Calculated properties

benzotriazole adsorbed on bare monoclinic HfO2(-111), coverage 0.76 per nm², intact; r2SCAN+rVV10 (remark: at best metastable, as a reacted form is lower in r2SCAN+rVV10); surface deformation energy: 0.51 eV; adsorbate preparation energy: 0.09 eV; E_int between the deformed adsorbate and surface: -2.42 eV; nonlocal dispersion component of E_ads: -0.55 eV
Ni2Al3 (P-3m1), platinum incorporated on the nickel sublattice (Pt_Ni), rich limits set by the pure elements or spontaneous vacancies, ignoring other compounds; optB86b-vdW on r2SCAN geometries (remark: not checked against measurements); defect formation energy of dissolved Pt, Ni-rich chemical potentials, bulk Pt reference: -0.72 eV; defect formation energy of dissolved Pt, Al-rich chemical potentials, bulk Pt reference: -2.27 eV